compound; space group; case; theory; result
Cl2KTl(10-10) surface; P-3m1; 15.0 Å thin film; HSE06@PBE; conduction band minimum below the vacuum level 2.18 eV
ordered Mg0.2Zn0.8O; Imm2; substitutional Fe on the Zn site (site 2 of 2), x_Fe = 12.5%; PBEsol; "cell parameter a 3.236 angstrom; length of lattice vector b 16.15 angstrom; lattice constant c 4.553 angstrom; ⟨d⟩ from the doped site to its 4 NNs 1.959 angstrom; relative change in volume per atom 0.460 %"